{"formula": "TaNb5As2P4", "sg": "P1", "case": "Zr substituting for Ta, 1 in 4", "xc": "TM", "remark": "doubtful: it includes the strain energy of another functional's geometry", "energy of substitution [eV]": -0.48}
{"formula": "Ca5Pd4Ag", "sg": "P4/mmm", "case": "(101) surface, 3.4 Å film", "xc": "DFT-HSE06", "calculated band-gap energy [eV]": 0.00}
{"formula": "InBiS", "sg": "C2/m", "case": "sheet, 1 layer", "xc": "r2SCAN+D3(BJ)", "formation energy from the elements [eV atom⁻¹]": -0.36}
{"formula": "β-GaS", "sg": "P63/mmc", "case": "Re atom occupying a Ga lattice site (Re_Ga), site fraction 1/16", "xc": "r2SCAN+D3(BJ)", "remark": "doubtful", "energy of substitution [eV]": 3.86}
{"formula": "LiZnCl3", "case": "neutral Cl vacancy (V_Cl) (2-fold site) in a sheet, cell size N_atoms = 40", "xc": "DFT-HSE06", "calculated max. energy gap near EF [eV]": 2.338, "calculated ε(lowest unoccupied) − ε(highest occupied) [eV]": 1.730, "total spin moment per cell [Bohr magnetons]": 1, "highest spin magnetic moment among all atomic sites [Bohr magnetons]": 0.106}
{"formula": "Ca4Sn2N", "case": "(001)-oriented film, thickness: approx. 7 Å, indexing: ordered cell, substitution: Cd for outermost Ca", "xc": "DFT-PBEsol", "vacuum work function [eV]": 4.45}
{"formula": "Fe6Co3PtNi2", "sg": "P4/mmm", "case": "Zn atom occupying a Fe lattice site (Zn_Fe) (site 2 of 3), dopant: Zn, 16.7%", "xc": "LDA (VWN)", "D(E) averaged from about 0.4 eV below to about 0.4 eV above EF [states/eV per atom]": 1.046, "spin polarization near the Fermi level [%]": -64.43, "total spin moment per cell [Bohr magnetons]": 19.88, "highest spin magnetic moment among all atomic sites [Bohr magnetons]": 2.775}
{"formula": "MgPb2SSe2", "sg": "P3m1", "xc": "r2SCAN+rVV10+SOC", "CBM effective mass [m_e]": 0.30}
{"formula": "(11-20)-oriented CrNbCN surface", "sg": "R3m", "case": "t_film = 4.6 Å", "xc": "HSE12s", "magnetization M [Bohr magnetons per atom]": 0.60}
{"formula": "(110)-oriented NbRh4Al5 surface", "sg": "P4/mmm", "case": "t_film = 6.3 Å", "xc": "HISS", "calculated band-gap energy [eV]": 0.00}
{"formula": "(11-20)-oriented Hf2TiSiC4 surface", "sg": "P3m1", "case": "t_film = 8.5 Å", "xc": "HISS", "electron affinity (EA) [eV]": 2.38}
{"formula": "Tm2Pd2In", "sg": "P4/mbm", "xc": "r2SCAN+SOC", "D(E) averaged from about 0.2 eV below to about 0.2 eV above EF [states/eV per atom]": 1.390, "highest spin magnetic moment among all atomic sites [Bohr magnetons]": 1.518, "magnitude of the largest atomic orbital magnetic moment [Bohr magnetons]": 0.979}
{"formula": "Ca2NiZn7", "sg": "P-4m2", "case": "neutral Zn vacancy (V_Zn) (site 1 of 5), relative to the pure elements, supercell of 30 atoms", "xc": "DFT-PBEsol", "remark": "doubtful", "E_f [eV]": 0.44}
{"formula": "SrGaAlSe4", "sg": "P4/nbm", "case": "(101) surface, 4.8 Å film", "xc": "HSE12", "IP [eV]": 6.43}
{"formula": "(10-10)-oriented Y3Pd2Sn3 surface", "sg": "P-62m", "case": "t_film = 19.6 Å", "xc": "DFT-HSE06", "remark": "doubtful", "D(E) averaged from about 0.2 eV below to about 0.2 eV above EF [states/eV per atom]": 0.504}
{"formula": "CrAsSe", "sg": "Pca21", "case": "neutral As interstitial, 24-atom cell, from the pure elements", "xc": "DFT-PBEsol", "remark": "doubtful", "E_f [eV]": 1.79}
{"formula": "Cu2CdSnS2Se2", "sg": "C2", "case": "Br substituting for Se, 1 in 8", "xc": "DFT (LDA)", "calculated max. energy gap near EF [eV]": 0.222, "calculated ε(lowest unoccupied) − ε(highest occupied) [eV]": 0.000}
{"formula": "MoNi2Zn", "sg": "P4/mmm", "case": "(110) surface, 5.6 Å film", "xc": "DFT (LDA)", "remark": "doubtful", "D(E) averaged from about 0.2 eV below to about 0.2 eV above EF [states/eV per atom]": 0.914}
{"formula": "post-perovskite MgGeO3", "case": "Sn atom occupying a Mg lattice site (Sn_Mg), site fraction 1/6", "xc": "DFT-HSE06", "remark": "doubtful: it includes the strain energy of another functional's geometry", "energy of substitution [eV]": 5.86}
{"formula": "(110)-oriented Nb3MoRu2 surface", "sg": "P4/mmm", "case": "t_film = 9.0 Å", "xc": "WC", "remark": "doubtful: it includes the strain energy of another functional's geometry", "surface formation energy [J/m²]": 2.53}
{"formula": "(10-10)-oriented GaAl2As3 surface", "sg": "P63mc", "case": "t_film = 10.4 Å", "xc": "DFT-HSE06", "electron affinity (EA) [eV]": 3.72}
{"formula": "Ti4Cr2C3N3", "sg": "P3m1", "case": "neutral Ti-on-Cr antisite (next to 3 C and 3 N), 48-atom cell, from the pure elements", "xc": "MACE-MPA-0 (machine-learned potential)", "E_f [eV]": -2.14}
{"formula": "CaY2AlO", "sg": "P4/mmm", "xc": "DFT-PBEsol", "stiffness matrix element C33 [GPa]": 140.3, "stiffness matrix element C44 [GPa]": 57.87, "VRH Poisson's ratio": 0.208, "vL (polycrystal) [km s⁻¹]": 6.113, "aggregate shear-wave velocity VS [km s⁻¹]": 3.712, "θD^el [K]": 444.8}
{"formula": "ZrMnPt2", "case": "(100)-oriented film, ca. 8 Å thick", "xc": "DFT-PBEsol", "D(E) averaged from about 0.2 eV below to about 0.2 eV above EF [states/eV per atom]": 0.882, "spin polarization near the Fermi level [%]": -19.60, "highest spin magnetic moment among all atomic sites [Bohr magnetons]": 3.891}